[r2SCAN] NiSi16N31 (R3): formation energy per atom = -0.5 eV atom⁻¹
[r2SCAN+rVV10] InGe2SbTe5 (P3m1): formation energy per atom = -0.1 eV atom⁻¹
[r2SCAN] BaLuCuS3 (Cmcm): formation energy per atom = -2.0 eV atom⁻¹
[r2SCAN] hcp elemental cadmium, no spin: formation energy per atom = 0.0 eV atom⁻¹ [expt.: Cd (α): formation enthalpy = -0.14 kcal/mol, or -0.00607 eV/atom]
[r2SCAN] barium metatantalate (Pbam): formation energy per atom = -3.3 eV atom⁻¹
[HSE06] Ba2Ti3Nb4O18 (P21/c): formation energy per atom = -3.0 eV atom⁻¹
[r2SCAN] TaFe7Co24 (Pm-3m): formation energy per atom = 0.0 eV atom⁻¹
[r2SCAN] BaRu2O6 (P-31m): formation energy per atom = -1.7 eV atom⁻¹
[HSE06] MgZn4Se5 (P3m1): formation energy per atom = -1.0 eV atom⁻¹
[r2SCAN] La2Cu7Al3 (P2/m): formation energy per atom = -0.3 eV atom⁻¹
[r2SCAN] FeAl7Si8O28 (P1): formation energy per atom = -3.0 eV atom⁻¹
[r2SCAN] LiLa4AuO8 (Cmmm): formation energy per atom = -3.0 eV atom⁻¹
[r2SCAN] La4Ge3 (I-43d): formation energy per atom = -1.0 eV atom⁻¹
[r2SCANh] mercuric tellurite (P-1): formation energy per atom = -0.8 eV atom⁻¹ [expt.: HgTeO3 (phase not stated): formation enthalpy = -441.62 kJ/mol, or -0.91542 eV/atom]
[r2SCAN+rVV10] Ba2Mg2P3 (C2/m): formation energy per atom = -1.2 eV atom⁻¹
[r2SCAN] GdZrNi2As2 (P-3m1): formation energy per atom = -1.0 eV atom⁻¹
[r2SCAN+D4] YAl7C32N16H32Br24 (C2): formation energy per atom = -0.4 eV atom⁻¹
[r2SCAN+rVV10] ZrNi3As2 (C2/m): formation energy per atom = -0.6 eV atom⁻¹
[r2SCAN] Sr2NdTaO6 (P21/c): formation energy per atom = -3.4 eV atom⁻¹
[r2SCAN] Hf3Ni4Ge4 (Immm): formation energy per atom = -0.7 eV atom⁻¹
[r2SCAN] TlAg2GaSe4 (I-4): formation energy per atom = -0.4 eV atom⁻¹
[r2SCAN] Mg2Zr2Ag (I4/mmm): formation energy per atom = -0.1 eV atom⁻¹
[r2SCAN] Dy4TcGa12 (Im-3m): formation energy per atom = -0.6 eV atom⁻¹
[r2SCANh] Zn16TiSi7O32 (I-4): formation energy per atom = -2.3 eV atom⁻¹
[r2SCAN] half-Heusler HfRuSb: formation energy per atom = -0.6 eV atom⁻¹
[r2SCAN] ThCo2B2 (I4/mmm): formation energy per atom = -0.5 eV atom⁻¹
[r2SCAN] NaSrP (P-62m): formation energy per atom = -1.0 eV atom⁻¹
[r2SCAN+rVV10] LiGaGe (P63mc): formation energy per atom = -0.3 eV atom⁻¹
[r2SCAN] thortveitite (scandium pyrosilicate) (C2/m): formation energy per atom = -3.4 eV atom⁻¹
[PBEsol] Mo2Co3Si (P63/mmc): formation energy per atom = -0.4 eV atom⁻¹
[r2SCAN] GaTi3N2 (P63/mmc): formation energy per atom = -1.5 eV atom⁻¹
[r2SCAN] Al2SiTe (I-42d): formation energy per atom = -0.2 eV atom⁻¹